Simulation summary

formula, space group, case, method, mean distance to the nearest neighbour [Å], shortest distance from Hf to its first shell of neighbours [Å], longest distance from Hf to its first shell of neighbours [Å]
LiBiHf2O6, "C2/m, monoclinic", "(001)-plane biaxial strain: +1.6%, cell clamped out of plane", DFT (PBE), 2.041, 1.888, 2.110